Simulation summary

compound	case	theory	d_avg(Ti–O) [angstrom]	d_avg(Ti–N) [angstrom]	closest intermolecular O···H contact [angstrom]	closest intermolecular C···H contact [angstrom]	minimum intermolecular H–H distance [angstrom]	closest intermolecular Ti···C contact [angstrom]
solid Ti(C6H6NO)2(OtBu)2 (C6H6NO has SMILES [O-]Cc1ccccn1)	molecular solid, P21/c, 8 f.u. per primitive cell	rev-vdW-DF2	1.890	2.276	2.22	2.55	2.05	4.22